{"compound": "LiAlS2", "space_group": "R3m", "system": "Sn substituting for Al, 1 in 7", "method": "rSCAN", "net spin moment of the cell [μB]": 1, "largest spin moment on one atom [μB]": 0.185}
{"compound": "Na3AlP2", "space_group": "C2/c", "system": "Si substituting for P, 1 in 8", "method": "DFT (LDA)", "net spin moment of the cell [μB]": 1, "largest spin moment on one atom [μB]": 0.579}
{"compound": "Al1 In1 N3 Y1", "space_group": "P3m1", "system": "C-on-N substitution (C_N) (next to 3 Al and 3 Y), 1 in every 12 substituted", "method": "DFT (PBE)", "remark": "doubtful", "net spin moment of the cell [μB]": 0.989}
{"compound": "Ge1 N8 Si5", "space_group": "I-4", "system": "neutral N interstitial (N_i), 28 atoms/cell", "method": "DFT (LDA)", "net spin moment of the cell [μB]": 1, "largest spin moment on one atom [μB]": 0.436}